{"formula": "orthorhombic Co5 Ru1", "sg": "No. 38", "case": "(100) plane strained biaxially by +1.5%", "xc": "PBEsol", "remark": "doubtful", "strain energy Es [meV/atom]": 7.244}